* amorphous Al2O3 on an amorphous InGaZn4O7 substrate, Zn atom (bonded to 4 O at 1.89 to 2.07 Å and 1 Zn at 2.70 Å; 3.2 Å from the defect's centre; 4.4 Å into the amorphous InGaZn4O7 from the interface) at C on O's site with added H (charge +3; 1.8 Å into the amorphous InGaZn4O7 from the interface) in a stack: HSE06 hybrid DFT (remark: one small model of the interface; includes a wider rearrangement of the stack; a lower structure may be missing) q_IAO(Zn) in the ground state 1.50 e
* amorphous InGaZnO4 capped with amorphous SiO2 (model no. 2), Zn atom (bonded to 4 O at 1.94 to 2.19 Å; 5.4 Å into the amorphous InGaZnO4 from the interface) in a stack: HSE06 hybrid DFT (remark: one small model of the interface) q_IAO(Zn) in the ground state 1.53 e
* amorphous HfO2 on an amorphous InGa3Zn2O8 substrate, Zn atom (bonded to 4 O at 1.88 to 2.13 Å; 2.2 Å from the defect's centre; 4.3 Å into the amorphous InGa3Zn2O8 from the interface) at an O vacancy (charge +2; 2.5 Å into the amorphous InGa3Zn2O8 from the interface) in a stack: HSE06 hybrid DFT (remark: one small model of the interface; includes a wider rearrangement of the stack) q_IAO(Zn) in the ground state 1.50 e
* amorphous HfO2 on an amorphous InGaZnO4 substrate, Zn atom (bonded to 5 O at 1.92 to 2.23 Å; 0.3 Å into the amorphous InGaZnO4 from the interface) in a stack: HSE06 hybrid DFT (remark: one small model of the interface) q_IAO(Zn) in the ground state 1.53 e